Calculated properties

Q: What does DFT-PBEsol give for ordered In$_{0.8}$Al$_{0.2}$Sb [Imm2, no. 44]?
A: The ΔE$_f$ is -0.1 eV atom⁻¹.

Task: estimate the rVV10 result for alpha-SnO [P4/nmm] (remark: doubtful: it includes the strain energy of another functional's geometry).
Answer: ΔE$_f$ -1.4 eV atom⁻¹
As measured, it has a formation enthalpy of -67.7 kcal/mol (291 K).

Q: What does DFT-PBEsol give for HfTiSi4 [Amm2]?
A: The ΔE$_f$ is -0.7 eV atom⁻¹.

Task: estimate the DFT (LDA) result for NbSn$_2$Se$_6$ [C2/m, no. 12] (remark: doubtful: it includes the strain energy of another functional's geometry).
Answer: ΔE$_f$ -0.5 eV atom⁻¹